Simulation summary

| Crystal | System | Functional | Remark | Local spin population from Voronoi analysis [electrons] |
|---|---|---|---|---|
| ferroelectric orthorhombic HfO2 | La-for-Hf substitution (LaHf), charge +1, spin 1, about C1 symmetry, nucleus: La with 8 O at 2.28 to 3.03 Å, part of the defect, 4.7 Å from the atom with the most spin | r²SCAN on HSE06 geometries | a lower, rearranged state exists; the defect's images may have set the spin's place; the electron may be partly the host's own | 0.046 |